Simulation summary

Crystal  Space group  Theory  Result
UY2Sr3P6  C2/m  r2SCAN+rVV10  r.m.s. amplitude of vibration of uranium parallel to the a axis at 298 K 0.065 Å; rms displacement of U along the b axis at 298 K 0.065 Å; rms displacement of U along c at 298 K 0.067 Å; r.m.s. amplitude of vibration of phosphorus parallel to the a axis at 298 K 0.083 Å; rms displacement of P along the b axis at 298 K 0.083 Å; rms displacement of P along c at 298 K 0.082 Å
TaLa2KO6  C2/m  r²SCAN  r.m.s. amplitude of vibration of potassium parallel to the a axis at 298 K 0.099 Å; rms displacement of K along the b axis at 298 K 0.111 Å; rms displacement of K along c at 298 K 0.119 Å; r.m.s. amplitude of vibration of lanthanum parallel to the a axis at 298 K 0.070 Å; rms displacement of La along the b axis at 298 K 0.068 Å; rms displacement of La along c at 298 K 0.072 Å
AlLiK2H6  R-3m  r²SCAN  rms displacement of K along c at 298 K 0.131 Å; u_rms of K perpendicular to c at 298 K 0.120 Å; rms displacement of Li along c at 298 K 0.121 Å; u_rms of Li perpendicular to c at 298 K 0.141 Å; rms displacement of Al along c at 298 K 0.094 Å; u_rms of Al perpendicular to c at 298 K 0.097 Å
RhSbS3  Pnma  r²SCAN  r.m.s. amplitude of vibration of sulfur parallel to the a axis at 298 K 0.090 Å; rms displacement of S along the b axis at 298 K 0.078 Å; rms displacement of S along c at 298 K 0.086 Å
RhZnAgF6  P-31c  r²SCAN  rms displacement of F along c at 298 K 0.155 Å; u_rms of F perpendicular to c at 298 K 0.131 Å
CaGeO3  I4_1/a  r²SCAN  rms displacement of Ca along c at 298 K 0.077 Å; u_rms of Ca perpendicular to c at 298 K 0.078 Å; rms displacement of Ge along c at 298 K 0.061 Å; u_rms of Ge perpendicular to c at 298 K 0.061 Å; rms displacement of O along c at 298 K 0.078 Å; u_rms of O perpendicular to c at 298 K 0.078 Å
VTiSc2O6  R3  r2SCAN+U  rms displacement of O along c at 298 K 0.074 Å; u_rms of O perpendicular to c at 298 K 0.070 Å
CaCN2  R-3m  r²SCAN  rms displacement of Ca along c at 298 K 0.101 Å; u_rms of Ca perpendicular to c at 298 K 0.096 Å; rms displacement of C along c at 298 K 0.088 Å; u_rms of C perpendicular to c at 298 K 0.098 Å; rms displacement of N along c at 298 K 0.089 Å; u_rms of N perpendicular to c at 298 K 0.119 Å
V3Si2O8  Pc  r2SCAN+U  r.m.s. amplitude of vibration of oxygen parallel to the a axis at 298 K 0.070 Å; rms displacement of O along the b axis at 298 K 0.068 Å; rms displacement of O along c at 298 K 0.069 Å
PdTl2Rb2O6  C2/m  r²SCAN  r.m.s. amplitude of vibration of palladium parallel to the a axis at 298 K 0.063 Å; rms displacement of Pd along the b axis at 298 K 0.062 Å; rms displacement of Pd along c at 298 K 0.080 Å; r.m.s. amplitude of vibration of oxygen parallel to the a axis at 298 K 0.087 Å; rms displacement of O along the b axis at 298 K 0.087 Å; rms displacement of O along c at 298 K 0.096 Å
Ba3SnP3  P21/c  r2SCAN+rVV10  r.m.s. amplitude of vibration of phosphorus parallel to the a axis at 298 K 0.124 Å; rms displacement of P along the b axis at 298 K 0.116 Å; rms displacement of P along c at 298 K 0.105 Å
Ba3ZnTa2O9  P-3m1  r²SCAN  rms displacement of O along c at 298 K 0.084 Å; u_rms of O perpendicular to c at 298 K 0.084 Å
LaAcO2Te  I4mm  r²SCAN  rms displacement of La along c at 298 K 0.082 Å; u_rms of La perpendicular to c at 298 K 0.078 Å; rms displacement of Ac along c at 298 K 0.082 Å; u_rms of Ac perpendicular to c at 298 K 0.075 Å; rms displacement of O along c at 298 K 0.098 Å; u_rms of O perpendicular to c at 298 K 0.083 Å
Ti2S  Pnnm  r²SCAN  r.m.s. amplitude of vibration of titanium parallel to the a axis at 298 K 0.063 Å; rms displacement of Ti along the b axis at 298 K 0.063 Å; rms displacement of Ti along c at 298 K 0.063 Å; r.m.s. amplitude of vibration of sulfur parallel to the a axis at 298 K 0.063 Å; rms displacement of S along the b axis at 298 K 0.067 Å; rms displacement of S along c at 298 K 0.061 Å
SnGa2O4  Ama2  r²SCAN  r.m.s. amplitude of vibration of gallium parallel to the a axis at 298 K 0.093 Å; rms displacement of Ga along the b axis at 298 K 0.097 Å; rms displacement of Ga along c at 298 K 0.079 Å; r.m.s. amplitude of vibration of tin parallel to the a axis at 298 K 0.110 Å; rms displacement of Sn along the b axis at 298 K 0.095 Å; rms displacement of Sn along c at 298 K 0.105 Å
CdSiN2  Pna21  r²SCAN  r.m.s. amplitude of vibration of nitrogen parallel to the a axis at 298 K 0.068 Å; rms displacement of N along the b axis at 298 K 0.064 Å; rms displacement of N along c at 298 K 0.065 Å